PBE0 with 19% exact exchange run on triclinic Hg2Mo2O7 (P-1, #2), share: 19 finished: band gap by PBE0 with 19% exact exchange = 3.58 eV